Calculated properties

LuCuO2 (R-3m), temperature: 300 by r2SCAN+U => lattice thermal conductivity along the c axis at 300 K (BTE, r2SCAN+U) 24.94 W/(m·K), relative increase in r²SCAN+U κph at T = 300 K with isotope scattering switched off 1.05 %
Ti3GeO8 (Cmmm), temperature: 300 by r2SCAN+U+rVV10 => lattice thermal conductivity along the c axis at 300 K (BTE, r2SCAN+U) 8.61 W/(m·K), isotope effect (κ_pure − κ_nat)/κ_nat on the lattice thermal conductivity at 300 K (r2SCAN+U with dispersion) 0.46 %
PdV₂O₆ (palladium vanadium oxide) (P1̄), temperature: 300 by r2SCAN+U => lattice thermal conductivity along the c axis at 300 K (BTE, r2SCAN+U) 7.73 W/(m·K)
Sc2MoO6 (P321), temperature: 300 by r2SCAN+U => lattice thermal conductivity along the c axis at 300 K (BTE, r2SCAN+U) 3.07 W/(m·K)